Calculations on a Sb atom (in C4H12N2Sb; bonded to 2 N, and to Si of the surface) of the adsorbed product of the step Si-H* + Sb(NMe2)3 → Si-Sb(NMe2)2* + HNMe2 on H-terminated Si(100)-(2×1) (one H per dimer atom) (surface coverage 0.85 nm⁻²) with HSE06 ΔSCF on r2SCAN+rVV10 geometries (remark: not checked against measurements; the product may have lower forms; less sure, as electrons probably drifted into a level that the hole pulls down) yield a core-level Sb 3d5/2 binding-energy shift (relative to Sb bonded to 3 N in gaseous Sb(NMe2)3) of -1.45 eV.